Computed values

Ti2Cr2GaS8 (space group Imm2), P substituting for S (next to 2 Cr, 1 Ga and 1 Ti), 1 in 16 by MS0 (remark: doubtful: it includes the strain energy of another functional's geometry) → substitutional energy 1.53 eV
stannite-type ZnCu2SiTe4, Cu-site Ag, 1 of 8 replaced by r2SCAN → substitutional energy 0.21 eV
triclinic LiO8 (space group P-1, #2), Li-site K, 1 of 4 replaced by optB88-vdW (remark: doubtful: it includes the strain energy of another functional's geometry) → substitutional energy -0.23 eV
α-CdP2, Cd-site Tl, 1 of 8 replaced by BEEF-vdW (remark: doubtful: it includes the strain energy of another functional's geometry) → substitutional energy 1.29 eV
cubic SnAg7 (space group Fm-3m, #225), Sn-site Pb, 1 of 4 replaced by rev-vdW-DF2 (remark: doubtful: it includes the strain energy of another functional's geometry) → substitutional energy 0.47 eV
monoclinic TiZr2GeO8 (space group P2, #3), Ge-site Si, 1 of 4 replaced by HSE06 → substitutional energy -2.65 eV
monoclinic PdCs2Sb2 (space group C2/c, #15), Pd-site Cu, 1 of 6 replaced by PET-OMAD-S (machine-learned potential) → substitutional energy 0.90 eV
orthorhombic ZnAg2ScF7 (space group Imm2, #44), Zn-site Cd, 1 of 4 replaced by r2SCAN → substitutional energy 0.73 eV
FeAl3Si2 (space group I4cm), Co substituting for Fe, 1 in 4 by optB88-vdW (remark: doubtful: it includes the strain energy of another functional's geometry) → substitutional energy 0.12 eV
rhombohedral InAgSe2 (space group R-3m, #166), In-site Sc, 1 of 7 replaced by SCAN (remark: doubtful: it includes the strain energy of another functional's geometry) → substitutional energy -3.11 eV
hcp Ni (space group P63/mmc), Fe substituting for Ni, 1 in 36 by r2SCAN → substitutional energy -0.56 eV
tetragonal IrV, Ir-site Cd, 1 of 16 replaced by r2SCAN+SOC (remark: doubtful: it includes the strain energy of another functional's geometry) → substitutional energy 1.68 eV
tetragonal Si5C (space group P-4m2, #115), C-site Ge, 1 of 8 replaced by r2SCAN+SOC → substitutional energy -0.46 eV
NbCu2Zn3 (space group P4/mmm), Sn substituting for Zn (14-fold site), 1 in 12 by r2SCAN → substitutional energy 0.64 eV
tetragonal Sn7CdO8 (space group P4mm, #99), Sn-site Au (site 1 of 7), 1 of 14 replaced by rVV10 (remark: doubtful: the cells may differ in a second way, such as a distortion that only some of them made, so their differences needn't come from the stated change) → substitutional energy 2.00 eV
Mg3Sn2ZnO6 (space group Pm), F substituting for O (next to 1 Mg and 3 Sn), 1 in 24 by HSE06+D3(BJ) (remark: doubtful: it includes the strain energy of another functional's geometry) → substitutional energy 0.26 eV
rhombohedral RhYH6 (space group R-3m, #166), Y-site Hf, 1 of 8 replaced by PBEsol → substitutional energy 2.58 eV
A15 RhCr3 (space group Pm-3n, #223), Rh-site Ru, 1 of 8 replaced by PBEsol (remark: doubtful: the cells may be in different spin or electronic states, so their differences needn't come from the stated change) → substitutional energy 0.07 eV
cubic Zn2PdTi (space group F-43m, #216), Pd-site Ag, 1 of 8 replaced by PBEsol → substitutional energy 1.25 eV
tetragonal Sn3AuBa (space group I4mm, #107), Au-site Cd, 1 of 5 replaced by r2SCAN (remark: doubtful) → substitutional energy 0.82 eV
SrMg2Rh2 (space group I4/mmm), Li substituting for Mg, 1 in 10 by r2SCAN → substitutional energy 0.98 eV
orthorhombic Ir6MnTi5 (space group Immm, #71), Ti-site Zr (next to 8 Ir), 1 of 10 replaced by HSE06 (remark: doubtful: it includes the strain energy of another functional's geometry) → substitutional energy 0.75 eV
Heusler InAu2Hf, In-site Pb, 1 of 8 replaced by r2SCAN → substitutional energy 1.34 eV
rhombohedral Tl13Na3K8 (space group R-3m, #166), K-site Ba (12-fold site), 1 of 8 replaced by optB88-vdW (remark: doubtful: it includes the strain energy of another functional's geometry) → substitutional energy -0.51 eV